Computed values

α-cristobalite SiO2(101) slab with 4.9 single Si–OH groups per square nanometer of surface, reaction O-AsCl2* + H2O → O-AsCl(OH)* + HCl (co-reactant's ligand exchange; following O-H* + AsCl3 → O-AsCl2* + HCl; the grafted As is bonded to one O of the surface), 1.63 nm² cell | r2SCAN+rVV10 (remark: so low a frequency is only rough) | TS imaginary frequency (lower bound): 64 1/cm